[r2SCAN+rVV10] As4Cd5Rb2 in Cmcm: net moment = 0.0 μB per atom
[DFT (r2SCAN)] Al9ErNi3 in R32, (11-26) facet, spin polarization neglected: surface energy = 1.8 J/m²
[DFT (r2SCAN)] D019 Fe3Ga: net moment = 1.8 μB per atom
[r2SCAN+DMFT at 600 K with a fixed double counting] FeGaMn in P6_3/mmc, double counting: fixed, bands: r2scan, kelvin: 600: resistivity's change with a tenth of the assumed scattering rate = 7 %, paramagnet's power factor at 600 K by DMFT = 0.4 μW/(cm K²), paramagnet's electronic thermal conductivity at 600 K by DMFT = 9.2 W/(m K)